Relaxed structures from a DFT study of a neutral Bi atom on Si's site in clean Si(001)-2×1, strained by −3.0% in its plane

They can include metastable forms and reference structures, such as a clean host or a free molecule. Learned potentials proposed many of the starting structures, and made any amorphous part.

A slab (BiH32Si223, net moment 1 μB), relaxed in r2SCAN+rVV10 with the first 64 atoms held:
256
Lattice="14.9135 0 0 0 14.9135 0 0 0 32.5" pbc="T T F"
H 1.111 1.864 6
H 2.618 1.864 6
H 4.839 1.864 6
H 6.346 1.864 6
H 8.568 1.864 6
H 10.074 1.864 6
H 12.296 1.864 6
H 13.803 1.864 6
H 1.111 5.593 6
H 2.618 5.593 6
H 4.839 5.593 6
H 6.346 5.593 6
H 8.568 5.593 6
H 10.074 5.593 6
H 12.296 5.593 6
H 13.803 5.593 6
H 1.111 9.321 6
H 2.618 9.321 6
H 4.839 9.321 6
H 6.346 9.321 6
H 8.568 9.321 6
H 10.074 9.321 6
H 12.296 9.321 6
H 13.803 9.321 6
H 1.111 13.049 6
H 2.618 13.049 6
H 4.839 13.049 6
H 6.346 13.049 6
H 8.568 13.049 6
H 10.074 13.049 6
H 12.296 13.049 6
H 13.803 13.049 6
Si 0 1.864 6.993
Si 3.728 1.864 6.993
Si 7.457 1.864 6.993
Si 11.185 1.864 6.993
Si 0 5.593 6.993
Si 3.728 5.593 6.993
Si 7.457 5.593 6.993
Si 11.185 5.593 6.993
Si 0 9.321 6.993
Si 3.728 9.321 6.993
Si 7.457 9.321 6.993
Si 11.185 9.321 6.993
Si 0 13.049 6.993
Si 3.728 13.049 6.993
Si 7.457 13.049 6.993
Si 11.185 13.049 6.993
Si 0 0 8.38
Si 3.728 0 8.38
Si 7.457 0 8.38
Si 11.185 0 8.38
Si 0 3.728 8.38
Si 3.728 3.728 8.38
Si 7.457 3.728 8.38
Si 11.185 3.728 8.38
Si 0 7.457 8.38
Si 3.728 7.457 8.38
Si 7.457 7.457 8.38
Si 11.185 7.457 8.38
Si 0 11.185 8.38
Si 3.728 11.185 8.38
Si 7.457 11.185 8.38
Si 11.185 11.185 8.38
Si 1.865 0 9.76
Si 5.593 0 9.773
Si 9.321 0 9.764
Si 13.049 0 9.772
Si 1.864 3.728 9.764
Si 5.592 3.728 9.772
Si 9.321 3.728 9.765
Si 13.049 3.728 9.772
Si 1.864 7.457 9.762
Si 5.593 7.457 9.772
Si 9.321 7.457 9.764
Si 13.049 7.457 9.772
Si 1.864 11.186 9.764
Si 5.592 11.186 9.772
Si 9.321 11.186 9.765
Si 13.049 11.186 9.772
Si 1.865 1.86 11.146
Si 9.321 1.863 11.15
Si 1.864 5.594 11.147
Si 9.321 5.593 11.149
Si 1.864 9.32 11.147
Si 9.321 9.321 11.149
Si 1.865 13.053 11.146
Si 9.32 13.05 11.15
Si 5.593 1.864 11.165
Si 13.048 1.864 11.165
Si 5.592 5.593 11.164
Si 13.05 5.592 11.163
Si 5.592 9.321 11.163
Si 13.05 9.321 11.163
Si 5.593 13.05 11.165
Si 13.048 13.05 11.166
Si 0.011 1.858 12.542
Si 3.718 1.86 12.544
Si 7.466 1.863 12.548
Si 11.175 1.863 12.548
Si 0.01 5.593 12.544
Si 3.719 5.595 12.544
Si 7.465 5.592 12.546
Si 11.177 5.592 12.545
Si 0.01 9.32 12.544
Si 3.719 9.319 12.544
Si 7.465 9.321 12.545
Si 11.177 9.322 12.545
Si 0.011 13.055 12.543
Si 3.718 13.054 12.544
Si 7.466 13.05 12.548
Si 11.175 13.052 12.548
Si 0.008 0 13.941
Si 3.711 0 13.942
Si 7.466 0 13.94
Si 11.165 0.001 13.942
Si 0.027 3.723 13.926
Si 3.711 3.727 13.927
Si 7.476 3.728 13.936
Si 11.174 3.729 13.935
Si 0.013 7.456 13.934
Si 3.71 7.457 13.938
Si 7.464 7.456 13.935
Si 11.17 7.457 13.934
Si 0.027 11.189 13.926
Si 3.711 11.187 13.927
Si 7.475 11.184 13.936
Si 11.174 11.185 13.935
Si 5.589 0 15.307
Si 13.042 0 15.306
Si 5.588 3.721 15.284
Si 13.063 3.716 15.282
Si 5.589 7.457 15.301
Si 9.316 7.457 15.348
Si 13.047 7.456 15.296
Si 5.588 11.192 15.284
Si 13.063 11.197 15.281
Si 1.858 0 15.357
Si 9.314 0 15.36
Si 1.87 3.729 15.353
Si 9.326 3.729 15.356
Si 1.86 7.457 15.356
Si 1.869 11.185 15.353
Si 9.326 11.184 15.356
Si 5.588 1.871 16.68
Si 13.047 1.868 16.682
Si 5.58 5.58 16.665
Si 13.068 5.576 16.656
Si 5.58 9.333 16.666
Si 13.069 9.336 16.656
Si 5.588 13.042 16.679
Si 13.047 13.045 16.681
Si 1.862 1.867 16.755
Si 9.318 1.868 16.759
Si 1.866 5.593 16.757
Si 9.321 5.599 16.754
Si 1.866 9.321 16.757
Si 9.322 9.315 16.754
Si 1.862 13.047 16.755
Si 9.318 13.046 16.759
Si 3.763 1.866 18.109
Si 7.413 1.88 18.108
Si 11.219 1.868 18.112
Si 14.874 1.869 18.108
Si 3.767 5.592 18.112
Si 7.405 5.563 18.091
Si 11.245 5.56 18.078
Si 14.877 5.588 18.108
Si 3.767 9.321 18.113
Si 14.877 9.326 18.109
Si 7.406 9.351 18.091
Si 11.245 9.352 18.078
Si 3.763 13.048 18.108
Si 7.413 13.035 18.107
Si 11.22 13.044 18.11
Si 14.874 13.045 18.107
Si 7.258 7.457 19.409
Si 11.469 7.456 19.383
Si 3.8 0 19.498
Si 7.396 0 19.469
Si 11.26 -0.001 19.495
Si 14.872 0 19.489
Si 3.766 3.729 19.502
Si 7.375 3.733 19.527
Si 11.221 3.73 19.513
Si 14.829 3.73 19.506
Si 3.806 7.457 19.507
Si 14.899 7.457 19.495
Si 3.767 11.185 19.501
Si 7.376 11.183 19.526
Si 11.222 11.183 19.511
Si 14.83 11.185 19.505
Si 9.316 14.91 20.732
Si 1.878 -0.001 20.772
Si 1.84 3.729 20.776
Si 9.301 3.696 20.801
Si 1.893 7.456 20.778
Si 1.841 11.187 20.776
Si 9.303 11.212 20.799
Bi 9.384 7.448 20.895
Si 5.614 0.001 20.986
Si 13.076 0 20.987
Si 5.556 3.732 21.014
Si 13.018 3.727 21.007
Si 5.589 7.458 21.036
Si 13.131 7.458 21.025
Si 5.557 11.183 21.013
Si 13.019 11.187 21.006
Si 9.312 1.814 22.123
Si 1.858 1.863 22.143
Si 1.859 5.592 22.146
Si 1.86 9.323 22.142
Si 1.859 13.051 22.146
Si 9.313 13.092 22.124
Si 5.59 1.856 22.419
Si 13.039 1.856 22.42
Si 9.304 5.326 22.432
Si 13.034 5.584 22.444
Si 13.034 9.331 22.443
Si 9.305 9.574 22.42
Si 5.591 13.059 22.42
Si 13.04 13.057 22.422
Si 5.6 5.584 22.458
Si 5.602 9.331 22.458
Si 3.629 1.747 23.704
Si 11.067 1.731 23.675
Si 0.086 1.977 23.703
Si 7.552 1.966 23.693
Si 0.092 5.471 23.709
Si 3.623 5.718 23.712
Si 3.623 9.203 23.708
Si 0.094 9.438 23.704
Si 0.086 12.93 23.705
Si 7.553 12.943 23.694
Si 3.631 13.174 23.707
Si 11.067 13.184 23.678
Si 7.496 5.525 23.84
Si 7.5 9.392 23.837
Si 11.156 5.709 23.866
Si 11.153 9.212 23.86
Si 8.464 14.912 24.448
Si 2.728 3.73 24.452
Si 10.236 3.721 24.503
Si 0.986 7.454 24.46
Si 2.729 11.19 24.452
Si 10.227 11.198 24.503
Si 0.99 14.91 24.452
Si 8.223 7.459 24.884
Si 3.189 0.004 25.244
Si 10.662 0.002 25.247
Si 0.529 3.722 25.24
Si 8.014 3.684 25.236
Si 3.184 7.461 25.25
Si 0.529 11.185 25.24
Si 8.007 11.229 25.245
Si 10.579 7.462 25.31

A slab (BiH32Si223, net moment 1 μB), relaxed in r2SCAN+rVV10 with the first 64 atoms held:
256
Lattice="14.9135 0 0 0 14.9135 0 0 0 32.5" pbc="T T F"
H 1.111 1.864 6
H 2.618 1.864 6
H 4.839 1.864 6
H 6.346 1.864 6
H 8.568 1.864 6
H 10.074 1.864 6
H 12.296 1.864 6
H 13.803 1.864 6
H 1.111 5.593 6
H 2.618 5.593 6
H 4.839 5.593 6
H 6.346 5.593 6
H 8.568 5.593 6
H 10.074 5.593 6
H 12.296 5.593 6
H 13.803 5.593 6
H 1.111 9.321 6
H 2.618 9.321 6
H 4.839 9.321 6
H 6.346 9.321 6
H 8.568 9.321 6
H 10.074 9.321 6
H 12.296 9.321 6
H 13.803 9.321 6
H 1.111 13.049 6
H 2.618 13.049 6
H 4.839 13.049 6
H 6.346 13.049 6
H 8.568 13.049 6
H 10.074 13.049 6
H 12.296 13.049 6
H 13.803 13.049 6
Si 0 1.864 6.993
Si 3.728 1.864 6.993
Si 7.457 1.864 6.993
Si 11.185 1.864 6.993
Si 0 5.593 6.993
Si 3.728 5.593 6.993
Si 7.457 5.593 6.993
Si 11.185 5.593 6.993
Si 0 9.321 6.993
Si 3.728 9.321 6.993
Si 7.457 9.321 6.993
Si 11.185 9.321 6.993
Si 0 13.049 6.993
Si 3.728 13.049 6.993
Si 7.457 13.049 6.993
Si 11.185 13.049 6.993
Si 0 0 8.38
Si 3.728 0 8.38
Si 7.457 0 8.38
Si 11.185 0 8.38
Si 0 3.728 8.38
Si 3.728 3.728 8.38
Si 7.457 3.728 8.38
Si 11.185 3.728 8.38
Si 0 7.457 8.38
Si 3.728 7.457 8.38
Si 7.457 7.457 8.38
Si 11.185 7.457 8.38
Si 0 11.185 8.38
Si 3.728 11.185 8.38
Si 7.457 11.185 8.38
Si 11.185 11.185 8.38
Si 1.864 0 9.76
Si 5.593 0 9.772
Si 9.321 0 9.764
Si 13.049 0 9.773
Si 1.864 3.728 9.764
Si 5.593 3.727 9.772
Si 9.321 3.728 9.765
Si 13.05 3.728 9.772
Si 1.864 7.457 9.762
Si 5.593 7.457 9.772
Si 9.321 7.457 9.764
Si 13.049 7.457 9.772
Si 1.864 11.186 9.764
Si 5.593 11.186 9.772
Si 9.321 11.186 9.765
Si 13.05 11.186 9.772
Si 1.863 1.86 11.146
Si 1.864 5.594 11.147
Si 9.321 5.593 11.149
Si 1.864 9.32 11.147
Si 9.321 9.321 11.149
Si 1.863 13.053 11.146
Si 9.321 13.05 11.15
Si 5.593 1.864 11.166
Si 9.321 1.863 11.15
Si 13.049 1.864 11.165
Si 5.592 5.592 11.163
Si 13.05 5.593 11.163
Si 5.592 9.321 11.163
Si 13.05 9.321 11.164
Si 5.593 13.05 11.165
Si 13.049 13.05 11.165
Si 0.01 1.859 12.544
Si 3.717 1.859 12.543
Si 7.467 1.862 12.548
Si 11.176 1.863 12.548
Si 0.009 5.594 12.544
Si 3.719 5.593 12.544
Si 7.465 5.592 12.545
Si 11.177 5.592 12.545
Si 0.01 9.319 12.544
Si 3.719 9.321 12.544
Si 7.465 9.321 12.545
Si 11.177 9.322 12.546
Si 0.01 13.054 12.544
Si 3.717 13.055 12.542
Si 7.467 13.051 12.548
Si 11.176 13.051 12.548
Si 0.017 0 13.942
Si 3.72 0 13.941
Si 7.477 -0.001 13.942
Si 11.176 0 13.94
Si 0.017 3.726 13.927
Si 3.702 3.724 13.926
Si 7.468 3.728 13.935
Si 11.167 3.729 13.936
Si 0.018 7.456 13.938
Si 3.715 7.457 13.934
Si 7.472 7.456 13.934
Si 11.178 7.457 13.935
Si 0.017 11.187 13.927
Si 3.702 11.19 13.926
Si 7.468 11.185 13.935
Si 11.166 11.185 13.936
Si 5.6 0 15.306
Si 13.053 0 15.307
Si 5.579 3.716 15.281
Si 13.054 3.722 15.284
Si 5.595 7.457 15.296
Si 9.326 7.457 15.348
Si 13.053 7.457 15.301
Si 5.579 11.198 15.282
Si 13.054 11.192 15.285
Si 1.87 0 15.357
Si 9.328 0 15.36
Si 1.859 3.729 15.353
Si 9.316 3.729 15.356
Si 1.869 7.456 15.356
Si 1.859 11.185 15.353
Si 9.316 11.184 15.356
Si 5.595 1.868 16.681
Si 13.054 1.871 16.679
Si 5.573 5.577 16.656
Si 13.062 5.58 16.666
Si 5.573 9.337 16.655
Si 13.062 9.334 16.665
Si 5.595 13.046 16.683
Si 13.054 13.042 16.68
Si 1.866 1.867 16.755
Si 9.324 1.868 16.759
Si 1.862 5.592 16.757
Si 9.32 5.599 16.754
Si 1.862 9.321 16.757
Si 9.32 9.314 16.754
Si 1.866 13.047 16.755
Si 9.324 13.046 16.759
Si 3.768 1.868 18.107
Si 7.422 1.869 18.11
Si 11.229 1.879 18.107
Si 14.879 1.866 18.108
Si 3.765 5.588 18.109
Si 7.397 5.561 18.078
Si 11.236 5.562 18.091
Si 14.875 5.593 18.113
Si 3.765 9.325 18.108
Si 14.875 9.321 18.112
Si 7.397 9.353 18.078
Si 11.236 9.35 18.09
Si 3.768 13.045 18.108
Si 7.423 13.045 18.112
Si 11.229 13.034 18.108
Si 14.879 13.048 18.109
Si 7.173 7.457 19.383
Si 11.383 7.456 19.409
Si 3.77 0 19.489
Si 7.381 0.001 19.496
Si 11.246 0 19.47
Si 14.841 0 19.498
Si 3.812 3.728 19.505
Si 7.419 3.731 19.511
Si 11.267 3.731 19.526
Si 14.875 3.729 19.501
Si 3.742 7.457 19.495
Si 14.836 7.457 19.508
Si 3.813 11.184 19.506
Si 7.421 11.183 19.513
Si 11.267 11.181 19.527
Si 14.876 11.184 19.502
Si 9.326 0.004 20.733
Si 1.85 0.001 20.772
Si 1.887 3.727 20.776
Si 9.34 3.701 20.798
Si 1.836 7.457 20.778
Si 1.888 11.185 20.776
Si 9.341 11.218 20.801
Bi 9.258 7.465 20.895
Si 5.566 0 20.988
Si 13.027 -0.001 20.986
Si 5.623 3.726 21.006
Si 13.085 3.731 21.013
Si 5.51 7.456 21.025
Si 13.053 7.456 21.036
Si 5.623 11.186 21.007
Si 13.085 11.181 21.014
Si 9.329 1.822 22.125
Si 1.869 1.863 22.146
Si 1.868 5.591 22.142
Si 1.869 9.322 22.146
Si 1.87 13.051 22.143
Si 9.33 13.1 22.124
Si 5.602 1.856 22.422
Si 13.051 1.855 22.421
Si 9.336 5.339 22.419
Si 5.607 5.582 22.443
Si 5.607 9.329 22.444
Si 9.337 9.587 22.431
Si 5.602 13.057 22.42
Si 13.052 13.057 22.42
Si 13.04 5.582 22.458
Si 13.042 9.329 22.458
Si 0.097 1.74 23.707
Si 7.575 1.729 23.678
Si 3.643 1.984 23.706
Si 11.089 1.971 23.695
Si 3.634 5.476 23.705
Si 0.105 5.71 23.708
Si 0.105 9.196 23.712
Si 3.636 9.443 23.709
Si 3.642 12.936 23.703
Si 11.09 12.947 23.693
Si 0.099 13.166 23.704
Si 7.575 13.182 23.676
Si 11.141 5.521 23.837
Si 11.145 9.389 23.84
Si 7.488 5.701 23.86
Si 7.485 9.205 23.865
Si 10.179 0.002 24.449
Si 2.738 0.003 24.452
Si 0.999 3.723 24.452
Si 8.415 3.716 24.504
Si 2.742 7.459 24.461
Si 1 11.184 24.452
Si 8.407 11.193 24.503
Si 10.419 7.455 24.885
Si 3.199 3.729 25.241
Si 10.635 3.684 25.246
Si 0.543 7.452 25.249
Si 3.2 11.192 25.241
Si 10.629 11.23 25.238
Si 0.54 14.909 25.244
Si 7.981 14.911 25.246
Si 8.063 7.452 25.308

A slab (BiH32Si223, net moment 1 μB), relaxed in r2SCAN+rVV10 with the first 64 atoms held:
256
Lattice="14.9135 0 0 0 14.9135 0 0 0 32.5" pbc="T T F"
H 1.111 1.864 6
H 2.618 1.864 6
H 4.839 1.864 6
H 6.346 1.864 6
H 8.568 1.864 6
H 10.074 1.864 6
H 12.296 1.864 6
H 13.803 1.864 6
H 1.111 5.593 6
H 2.618 5.593 6
H 4.839 5.593 6
H 6.346 5.593 6
H 8.568 5.593 6
H 10.074 5.593 6
H 12.296 5.593 6
H 13.803 5.593 6
H 1.111 9.321 6
H 2.618 9.321 6
H 4.839 9.321 6
H 6.346 9.321 6
H 8.568 9.321 6
H 10.074 9.321 6
H 12.296 9.321 6
H 13.803 9.321 6
H 1.111 13.049 6
H 2.618 13.049 6
H 4.839 13.049 6
H 6.346 13.049 6
H 8.568 13.049 6
H 10.074 13.049 6
H 12.296 13.049 6
H 13.803 13.049 6
Si 0 1.864 6.993
Si 3.728 1.864 6.993
Si 7.457 1.864 6.993
Si 11.185 1.864 6.993
Si 0 5.593 6.993
Si 3.728 5.593 6.993
Si 7.457 5.593 6.993
Si 11.185 5.593 6.993
Si 0 9.321 6.993
Si 3.728 9.321 6.993
Si 7.457 9.321 6.993
Si 11.185 9.321 6.993
Si 0 13.049 6.993
Si 3.728 13.049 6.993
Si 7.457 13.049 6.993
Si 11.185 13.049 6.993
Si 0 0 8.38
Si 3.728 0 8.38
Si 7.457 0 8.38
Si 11.185 0 8.38
Si 0 3.728 8.38
Si 3.728 3.728 8.38
Si 7.457 3.728 8.38
Si 11.185 3.728 8.38
Si 0 7.457 8.38
Si 3.728 7.457 8.38
Si 7.457 7.457 8.38
Si 11.185 7.457 8.38
Si 0 11.185 8.38
Si 3.728 11.185 8.38
Si 7.457 11.185 8.38
Si 11.185 11.185 8.38
Si 1.864 3.728 9.765
Si 5.592 3.727 9.772
Si 9.321 3.727 9.764
Si 13.05 3.728 9.772
Si 1.864 7.458 9.765
Si 5.593 7.459 9.772
Si 9.321 7.459 9.764
Si 13.05 7.457 9.772
Si 1.863 11.19 9.762
Si 5.593 11.187 9.772
Si 9.32 11.187 9.765
Si 13.051 11.19 9.77
Si 1.863 14.908 9.762
Si 5.593 14.911 9.772
Si 9.32 14.911 9.765
Si 13.051 14.909 9.77
Si 1.856 1.858 11.143
Si 1.862 5.593 11.15
Si 9.324 5.593 11.148
Si 1.856 9.327 11.143
Si 5.592 1.862 11.164
Si 9.321 1.862 11.15
Si 13.057 1.858 11.157
Si 5.589 5.593 11.161
Si 13.052 5.593 11.164
Si 5.592 9.323 11.164
Si 9.321 9.323 11.15
Si 13.058 9.327 11.157
Si 1.865 13.049 11.155
Si 5.592 13.049 11.168
Si 9.321 13.049 11.155
Si 13.049 13.049 11.169
Si 3.711 1.848 12.534
Si 11.187 1.848 12.533
Si 7.464 1.859 12.548
Si 3.718 5.593 12.546
Si 7.464 5.592 12.538
Si 11.179 5.593 12.545
Si 3.711 9.337 12.534
Si 7.465 9.327 12.548
Si 11.187 9.337 12.533
Si 0.008 1.861 12.55
Si 0.008 5.592 12.551
Si 0.008 9.325 12.55
Si 0.008 13.049 12.552
Si 3.722 13.05 12.554
Si 7.464 13.049 12.552
Si 11.176 13.05 12.553
Si 3.71 -0.001 13.945
Si 7.466 0 13.944
Si 11.17 -0.001 13.945
Si 0.018 3.726 13.94
Si 3.695 3.712 13.913
Si 7.474 3.731 13.93
Si 11.198 3.712 13.913
Si 0.012 7.459 13.939
Si 3.689 7.474 13.915
Si 7.467 7.454 13.928
Si 11.192 7.474 13.914
Si 0.017 11.186 13.944
Si 3.717 11.186 13.944
Si 7.473 11.185 13.946
Si 11.177 11.186 13.943
Si 0.011 14.912 13.942
Si 5.575 3.685 15.264
Si 9.347 3.685 15.317
Si 13.056 3.723 15.307
Si 5.569 7.502 15.265
Si 9.338 7.501 15.316
Si 13.05 7.462 15.307
Si 5.596 11.187 15.311
Si 13.054 11.188 15.309
Si 5.589 14.911 15.31
Si 13.048 14.911 15.309
Si 1.867 3.724 15.361
Si 1.857 7.46 15.362
Si 1.868 11.187 15.363
Si 9.326 11.188 15.361
Si 1.859 14.91 15.363
Si 9.315 14.911 15.361
Si 5.386 5.593 16.541
Si 9.524 5.594 16.614
Si 5.581 1.86 16.699
Si 13.053 1.861 16.689
Si 13.075 5.593 16.683
Si 5.583 9.326 16.701
Si 13.053 9.324 16.69
Si 5.591 13.049 16.697
Si 13.051 13.049 16.694
Si 1.861 1.861 16.763
Si 9.328 1.859 16.77
Si 1.842 5.592 16.761
Si 1.861 9.323 16.763
Si 9.329 9.327 16.77
Si 1.864 13.049 16.768
Si 9.322 13.05 16.768
Si 7.417 1.819 18.114
Si 3.756 1.853 18.124
Si 11.229 1.852 18.118
Si 14.877 1.864 18.12
Si 3.719 5.596 18.136
Bi 7.418 5.593 18.14
Si 11.273 5.596 18.134
Si 14.877 5.588 18.129
Si 3.757 9.326 18.125
Si 11.229 9.327 18.119
Si 14.877 9.325 18.121
Si 7.42 9.374 18.115
Si 7.42 13.047 18.122
Si 14.877 13.045 18.122
Si 3.764 13.052 18.123
Si 11.223 13.053 18.12
Si 3.765 3.718 19.509
Si 11.228 3.717 19.501
Si 14.838 3.722 19.52
Si 3.806 7.468 19.521
Si 11.267 7.47 19.517
Si 14.879 7.46 19.507
Si 3.763 11.19 19.515
Si 7.379 11.209 19.537
Si 11.221 11.189 19.509
Si 14.836 11.184 19.52
Si 3.803 14.909 19.525
Si 7.417 14.891 19.523
Si 11.259 14.91 19.522
Si 14.875 14.912 19.508
Si 7.381 3.511 19.693
Si 7.431 7.677 19.686
Si 1.877 -0.001 20.798
Si 9.339 0.005 20.803
Si 1.848 3.727 20.8
Si 9.352 3.71 20.849
Si 1.881 7.458 20.799
Si 1.844 11.186 20.799
Si 9.31 11.189 20.805
Si 9.391 7.486 20.863
Si 13.078 -0.001 21.009
Si 13.019 3.724 21.012
Si 13.083 7.457 21.013
Si 5.553 11.188 21.025
Si 13.016 11.183 21.01
Si 5.615 14.91 21.023
Si 5.513 3.702 21.076
Si 5.578 7.481 21.074
Si 9.345 1.845 22.207
Si 1.87 1.861 22.168
Si 1.866 5.593 22.164
Si 9.313 5.594 22.187
Si 1.868 9.323 22.168
Si 9.343 9.356 22.218
Si 1.856 13.05 22.169
Si 9.315 13.055 22.168
Si 13.045 1.859 22.44
Si 13.046 5.589 22.433
Si 13.047 9.322 22.439
Si 13.04 13.048 22.432
Si 5.576 1.835 22.486
Si 5.595 5.592 22.468
Si 5.573 9.348 22.486
Si 5.584 13.05 22.454
Si 0.094 1.982 23.714
Si 7.557 1.976 23.739
Si 0.092 5.472 23.713
Si 7.556 5.475 23.744
Si 3.622 5.708 23.732
Si 11.092 5.696 23.726
Si 0.093 9.439 23.717
Si 7.551 9.448 23.746
Si 0.08 12.93 23.717
Si 7.551 12.931 23.726
Si 3.618 13.165 23.733
Si 11.083 13.16 23.715
Si 3.614 1.727 23.756
Si 11.11 1.726 23.759
Si 3.613 9.211 23.753
Si 11.117 9.207 23.768
Si 2.734 3.723 24.487
Si 10.215 3.712 24.494
Si 0.976 7.454 24.476
Si 8.437 7.463 24.494
Si 2.713 11.192 24.493
Si 10.205 11.182 24.495
Si 0.969 14.908 24.478
Si 8.446 14.906 24.493
Si 0.528 3.727 25.25
Si 8.01 3.723 25.268
Si 10.642 7.44 25.261
Si 3.173 7.451 25.27
Si 0.508 11.186 25.256
Si 8 11.197 25.275
Si 3.161 14.897 25.281
Si 10.649 14.885 25.276
